Crystal  Case  Method  Remark  Result
SiHF3(ads) → SiF3(ads) + H(ads) on C54-TiSi2(131) (Si/Ti termination, a < b < c)  -  r2SCAN+rVV10//rev-vdW-DF2  not checked against measurements  ΔrE for separately adsorbed species -0.29 eV
amorphous SiO2 with 4.1 OH/nm²  reaction AsH3 → AsH2* + H* (with the H going to the surface's O, opening one of the surface's Si-O bonds), 1.45 nm² cell  optB88-vdW//r2SCAN+rVV10  not checked against measurements; one patch of a glass that a learned potential made; the slab has a lower form  energy change of reaction from isolated reactants to adsorbed products 0.60 eV
CH3I* ⟶ CH3* + I* at the Al-terminated (110) facet of γ-phase TiAl  -  r2SCAN+rVV10//rev-vdW-DF2  not checked against measurements; the slab's lower magnetic state isn't used  ΔrE for separately adsorbed species -1.14 eV
reaction CuI* + SiH3* → Cu* + SiH3I* on Cu(111)  -  optB88-vdW//rev-vdW-DF2  this method puts whole depositions too far uphill  ΔrE for separately adsorbed species 1.05 eV
the reaction CH3OH* → CH2OH* + H* on N/Ti-terminated TiN(100)  -  RPBE//rev-vdW-DF2  not checked against measurements  ΔrE for separately adsorbed species 1.09 eV
Rh(211) surface step *Rh(acac)2 + *H → *Rh(acac) + *Hacac  Hacac: acetylacetone (enol), acac: acetylacetonate  r2SCAN+rVV10//rev-vdW-DF2  this method puts whole depositions too far uphill; the slab's lower magnetic state isn't used  ΔrE for separately adsorbed species -0.07 eV
AlCl4* → AlCl3* + Cl* on Al/Co-terminated CoAl(110)  -  optB88-vdW//rev-vdW-DF2  this method puts whole depositions too far uphill; a bond is so stretched that an adsorbate may be little more than its pieces  ΔrE for separately adsorbed species -0.01 eV
surface reaction NH3* + Cl* → NH2* + HCl* on the Al-terminated Al3Ta(110) surface  -  rev-vdW-DF2  not checked against measurements  ΔrE for separately adsorbed species 1.00 eV
dissociation of adsorbed C2 into 2 C adatoms on Ni/Si-terminated NiSi(111)  -  RPBE//rev-vdW-DF2  not checked against measurements; the surface itself rearranges  ΔrE for separately adsorbed species 0.31 eV
the reaction cyclo[CH(SiH3)CHCHCHCH]* → cyclo[CH(SiH2)CHCHCHCH]* + H* on Si-terminated tetragonal MoSi2(112)  -  r2SCAN+rVV10//rev-vdW-DF2  not checked against measurements; the surface itself rearranges  ΔrE for separately adsorbed species -0.92 eV
the reaction Zr(N(CH3)2)2(Cp)* → Zr(N(CH3)2)2* + (Cp)* on Si-terminated ZrSi2(021) (axes c < a < b)  -  r2SCAN+rVV10//rev-vdW-DF2  this method puts whole depositions too far uphill  ΔrE for separately adsorbed species 0.67 eV
HfSi(210) surface reaction SiCl3CH3* → SiCl2CH3* + Cl* (Si-terminated slab, cell edges b < c < a)  -  r2SCAN+rVV10//rev-vdW-DF2  not checked against measurements  ΔrE for separately adsorbed species -1.79 eV